Calculated properties

formula, symmetry, method, result
potassium platinum arsenide K2PtAs2, No. 63, HSE, calculated electronic band gap 0.9 eV
Pt4Se3Br2, I-4m2, HSE, calculated electronic band gap 1.4 eV
CsLiWO4, P63, r²SCAN, high-frequency dielectric constant ε∞ 2.51; min ω_opt(Γ) 23 1/cm; highest zone-centre vibrational frequency including the LO shift 970 1/cm
BaIrP, P213, r²SCAN+rVV10, ρ 8.82 g/cm^3; decomposition energy (negative if stable) -145 meV atom⁻¹; atomization energy per atom 5.54 eV atom⁻¹; DOS at EF 0.28 per eV per atom